First-principles data

| Formula | Symmetry | Case | Method | Remark | Result |
|---|---|---|---|---|---|
| cubic WRu2In | Fm-3m, cubic | - | PET-OMat-S (machine-learned potential) | - | stiffness matrix element C11 206.3 GPa; stiffness matrix element C12 231.9 GPa; stiffness matrix element C44 62.91 GPa; Γ-point frequency of the computational cell's topmost phonon branch 198.7 1/cm |
| SnGeSi2C2 | I-4m2 | 1 + 1 superlattice | PET-OMat-S (machine-learned potential) | - | stiffness matrix element C11 219.4 GPa; stiffness matrix element C12 17.01 GPa; stiffness matrix element C13 43.82 GPa; stiffness matrix element C33 145.1 GPa; stiffness matrix element C44 -17.29 GPa; Γ-point frequency of the computational cell's topmost phonon branch 752.8 1/cm |
| tetragonal MoWFe2Pt4 | P4/mmm, tetragonal | 1/1 superlattice | DFT (PBEsol) | - | stiffness matrix element C11 540.1 GPa; stiffness matrix element C12 83.25 GPa; stiffness matrix element C13 180.5 GPa; stiffness matrix element C33 408.6 GPa; stiffness matrix element C44 156.7 GPa; Poisson's ratio (Hill) 0.272 |
| rhombohedral CdHgC2N4 | R-3m, rhombohedral | 1/1 superlattice | PET-MAD-S 1.6 (machine-learned potential) | - | stiffness matrix element C11 101.7 GPa; stiffness matrix element C12 68.07 GPa; stiffness matrix element C13 76.94 GPa; stiffness matrix element C33 220.3 GPa; stiffness matrix element C44 -11.38 GPa |
| trigonal Au4In4SnBi | P3m1, trigonal | 1/1 superlattice | SevenNet-l3i5 (machine-learned potential) | - | stiffness matrix element C11 53.81 GPa; stiffness matrix element C12 64.36 GPa; stiffness matrix element C13 43.02 GPa; stiffness matrix element C33 55.51 GPa; stiffness matrix element C44 6.65 GPa |
| tetragonal Pd4NiCu3 | P4/mmm, tetragonal | - | SevenNet-0 (machine-learned potential) | doubtful: it relaxed to a cell whose proportions differ from the given one's by over 8% | stiffness matrix element C11 235.4 GPa; stiffness matrix element C12 84.81 GPa; stiffness matrix element C13 160.6 GPa; stiffness matrix element C33 190.5 GPa; stiffness matrix element C44 66.22 GPa |
| CuAgCd10 | P4/mmm | 1 + 1 superlattice | PET-OMat-S (machine-learned potential) | - | stiffness matrix element C11 55.58 GPa; stiffness matrix element C12 50.25 GPa; stiffness matrix element C13 41.98 GPa; stiffness matrix element C33 56.01 GPa; stiffness matrix element C44 -2.85 GPa |
| tetragonal NiO | P4_2/mmc, tetragonal | - | WC | - | stiffness matrix element C11 279.7 GPa; stiffness matrix element C12 112.3 GPa; stiffness matrix element C13 183.1 GPa; stiffness matrix element C33 457.9 GPa |
| rhombohedral AcHClI | R3m, rhombohedral | - | PET-MAD-S 1.6+D3(BJ) (machine-learned potential) | - | stiffness matrix element C11 75.02 GPa; stiffness matrix element C12 22.33 GPa; stiffness matrix element C13 14.40 GPa; stiffness matrix element C33 45.47 GPa; stiffness matrix element C44 14.72 GPa |
| rhombohedral Ac2H2ClFI2 | R3m, rhombohedral | 1/1 superlattice | PET-MAD-S 1.6+D3(BJ) (machine-learned potential) | - | stiffness matrix element C11 92.75 GPa; stiffness matrix element C12 30.95 GPa; stiffness matrix element C13 15.84 GPa; stiffness matrix element C33 55.15 GPa; stiffness matrix element C44 7.68 GPa |
| rhombohedral MoSe2F | R-3m, rhombohedral | - | PET-MAD-S 1.6 (machine-learned potential) | - | stiffness matrix element C11 135.5 GPa; stiffness matrix element C12 23.35 GPa; stiffness matrix element C13 72.42 GPa; stiffness matrix element C33 264.7 GPa; stiffness matrix element C44 -17.36 GPa; Γ-point frequency of the computational cell's topmost phonon branch 301.1 1/cm |
| hexagonal Zr3Pb | P6_3/mmc, hexagonal | - | PET-OMat-S (machine-learned potential) | - | stiffness matrix element C11 19.48 GPa; stiffness matrix element C12 200.4 GPa; stiffness matrix element C13 62.56 GPa; stiffness matrix element C33 153.0 GPa; stiffness matrix element C44 31.65 GPa; Γ-point frequency of the computational cell's topmost phonon branch 180.7 1/cm |
| hexagonal MgAuB4 | P6/mmm, hexagonal | 1/1 superlattice | DFT (PBEsol) | doubtful: the cell is unstable against strain in DFT | stiffness matrix element C11 294.0 GPa; stiffness matrix element C12 213.9 GPa; stiffness matrix element C13 92.78 GPa; stiffness matrix element C33 228.4 GPa; stiffness matrix element C44 -91.86 GPa |
| trigonal YCu3P2 | P-3m1, trigonal | - | PET-MAD-S 1.6 (machine-learned potential) | - | stiffness matrix element C11 202.2 GPa; stiffness matrix element C12 84.84 GPa; stiffness matrix element C13 75.02 GPa; stiffness matrix element C33 153.1 GPa; stiffness matrix element C44 26.82 GPa |
| tetragonal HfTiAs | I4/mmm, tetragonal | 1/1 superlattice | PET-OMAD-S (machine-learned potential) | - | stiffness matrix element C11 158.5 GPa; stiffness matrix element C12 107.2 GPa; stiffness matrix element C13 77.52 GPa; stiffness matrix element C33 244.6 GPa; stiffness matrix element C44 -0.55 GPa; Γ-point frequency of the computational cell's topmost phonon branch 260.7 1/cm |
| tetragonal Hf2Ir3 | I4/mmm, tetragonal | - | PET-OMAD-S (machine-learned potential) | - | stiffness matrix element C11 153.9 GPa; stiffness matrix element C12 304.7 GPa; stiffness matrix element C13 178.8 GPa; stiffness matrix element C33 262.4 GPa; stiffness matrix element C44 33.16 GPa; Γ-point frequency of the computational cell's topmost phonon branch 172.9 1/cm |